DFT results

Ti2MnIr2PdAl2 in P-4m2, +2.4% biaxial strain in the (001) plane
functional: DFT (r2SCAN)
atomic volume: 14.2 Å^3/atom

CoPd₃ in P6₃/mmc
functional: TASK
magnetization M: 0.80 Bohr magnetons per atom
experimental value: CoPd3 (phase not stated): saturation moment per atom = 0.85 μB (extrapolated to 0 K and infinite field, magnetic induction)